low-density a-InGaZnO$_{4}$ (ρ = 5.24 g/cm³), Ga atom (neighbours O at 1.81, 1.83 and 1.83 Å; H at 1.64 Å; nearest metal Zn at 2.68 Å; 1.64 Å from the defect) at an O vacancy holding one H (charge +1; as H on metal; the missing O was bonded to 2 Ga and 1 Zn; nearest metals Ga at 1.8 Å, Ga at 1.9 Å, Zn at 2.6 Å, Zn at 3.0 Å and Zn at 3.2 Å)
functional: LAK on r2SCAN geometries
remark: such values missed their lab check; a learned potential made the glass; the sign means little, as η is near 1
quadrupole interaction constant C_Q of the ⁷¹Ga nucleus: -4.9 MHz
quadrupolar asymmetry parameter η$_{Q}$: 0.89